monoclinic BeRb<sub>4</sub>AsP [Cm] by r²SCAN → electron effective mass m* 0.30 m_0
ZrTiCu [Cmmm] by HSE → Debye temperature from elastic constants 380.3 K
hexagonal indium bismuthide [P-6m2], [0001] axis strained by +2%, remaining dimensions unchanged by DFT-LDA → avg. Fermi velocity v<sub>F</sub> 9.170 10⁵ m/s
LiVPtHg [F-43m] by GGA-PBEsol → lowest optical-branch frequency at the BZ center (negative for an imaginary mode) 151.3 1/cm
monoclinic Ti<sub>2</sub>ZrHfC<sub>2</sub>N<sub>2</sub> [C2/m] by rev-vdW-DF2 → density of states within about 0.4 eV of the Fermi energy 0.330 states/eV per atom
CoPtPd2 [I-4m2] by HSE → net magnetic moment μ 0.80 μB per atom
tetragonal Ga<sub>2</sub>Co<sub>2</sub>Ir<sub>2</sub>TiHf [P-4m2] by mBEEF → net magnetic moment μ 0.25 μB per atom
σ-Ta2Al [P42/mnm], +1.2% biaxial strain in the (001) plane by r²SCAN → atomic volume 17.3 Å³ per atom
hexagonal AlBa<sub>6</sub>SbP [P-6] by HSE (remark: doubtful: it includes the strain energy of another functional's geometry) → ΔH<sub>f</sub> -0.66 eV/atom
Ta7Mo [P4/mmm] by r²SCAN → cell length a 4.642 Å, c 6.584 Å, ρ<sub>calc</sub> 15.95 g/cm³, mean nearest-neighbour (NN) spacing 2.834 Å
trigonal PtSn<sub>2</sub>S<sub>3</sub>Se<sub>3</sub> [P3m1] by r2SCAN+D3(BJ) → hole conductivity effective mass (directional harmonic mean) 1.188 m_0
rhombohedral TaLaMg<sub>2</sub>O<sub>6</sub> [R-3], +1% strain applied along the [11-20] axis by HSE (remark: doubtful) → electron effective mass m* 0.98 m_0